Computed values

α-cristobalite SiO2(101) with 4.9 single silanols per nm², reaction Zn-O-H* + SiH(NMe2)3 → Zn-O-SiH(NMe2)2* + HNMe2 (next cycle's ligand exchange; following O-H* + ZnMe2 → O-ZnMe* + CH4 and then O-ZnMe* + H2O → O-Zn(OH)* + CH4; the grafted Zn is bonded to one O and one OH of the surface), 1.63 nm² cell
functional: rev-vdW-DF2//r2SCAN+rVV10
remark: r2SCAN+rVV10 missed its lab check on barriers; a higher saddle may lie on the way; other bonds change too; the barrier may be largely the molecule's release from another site; the reference surface relaxed to a lower form
activation barrier (from the adsorbed state): 0.36 eV
overall barrier (largest rise from any state to a later one, desorption included): 0.36 eV